Calculated properties

1. the gas-phase dissociation IrCl2Br → IrCl2 + Br: ωB97M-V//ωB97X-D3(BJ) (remark: not checked against measurements) bond cleavage energy at 0 K 1.81 eV
2. gas-phase dissociation Hdmamp → CH2NMe2 + (CH3)2COH, parent molecule: 1-dimethylamino-2-methyl-2-propanol: B2GP-PLYP-D3(BJ)//ωB97X-D3(BJ) (remark: not checked against measurements) bond cleavage energy at 0 K 3.12 eV
3. reaction Mn(OAc)(g) → Mn(g) + OAc(g): CCSD(T)//ωB97X-D3(BJ) (remark: not checked against measurements) bond cleavage energy at 0 K 3.83 eV
4. the gas-phase dissociation CHF2I → CHFI + F: r2SCAN-D4//ωB97X-D3(BJ) (remark: not checked against measurements) bond cleavage energy at 0 K 4.84 eV
5. dimer-to-monomer reaction (CuF)2 → CuF + CuF in the vapor phase: r2SCAN-D4//ωB97X-D3(BJ) (remark: not checked against measurements) bond cleavage energy at 0 K 2.21 eV
6. the gas-phase dissociation GaMe2(nPr) → GaMe(nPr) + CH3: r2SCAN-D4//ωB97X-D3(BJ) (remark: not checked against measurements) bond cleavage energy at 0 K 2.98 eV
7. unimolecular decomposition of PdBr2(g) to PdBr(g) and Br(g): CCSD(T)//ωB97X-D3(BJ) (remark: not checked against measurements) bond cleavage energy at 0 K 1.92 eV
8. gas-phase dissociation NEtMe2 → NMe2 + C2H5, parent molecule: ethyldimethylamine: CCSD(T)//ωB97X-D3(BJ) (remark: not checked against measurements) bond cleavage energy at 0 K 3.31 eV
9. gas-phase dissociation SiMe2Br2 → SiMeBr2 + CH3: CCSD(T)//ωB97X-D3(BJ) (remark: not checked against measurements) bond cleavage energy at 0 K 3.90 eV
10. the gas-phase dissociation dmae → (CH3)2NCH2CH2 + O, parent molecule: 2-dimethylaminoethoxyl radical: r2SCAN-D4//ωB97X-D3(BJ) (remark: not checked against measurements) bond cleavage energy at 0 K 4.21 eV
11. reaction Ru(O2CH)(g) → Ru(g) + O2CH(g): B2GP-PLYP-D3(BJ)//ωB97X-D3(BJ) (remark: not checked against measurements; an atom's spin-orbit lowering may be too small) bond cleavage energy at 0 K 3.89 eV
12. unimolecular decomposition of SF5Cl(g) to SF4Cl(g) and F(g): CCSD(T)//ωB97X-D3(BJ) (remark: not checked against measurements) bond cleavage energy at 0 K 4.02 eV
13. bond scission in a free Mo(C2H4)(CO)2 molecule to form Mo(C2H4)(CO) and CO: PBE0-D3(BJ)//ωB97X-D3(BJ) (remark: not checked against measurements; a ground state's spin is unsure) bond cleavage energy at 0 K 2.20 eV
14. unimolecular decomposition of TiI4(g) to TiI3(g) and I(g): ωB97M-V//ωB97X-D3(BJ) (remark: not checked against measurements; unsure, as CCSD(T) disagrees) bond cleavage energy at 0 K 2.03 eV
15. gas-phase dissociation BH(NEtMe) → B(NEtMe) + H: CCSD(T)//ωB97X-D3(BJ) (remark: not checked against measurements) bond cleavage energy at 0 K 2.90 eV
16. unimolecular decomposition of Ge(O)H(g) to GeH(g) and O(g): CCSD(T)//ωB97X-D3(BJ) (remark: not checked against measurements) bond cleavage energy at 0 K 4.57 eV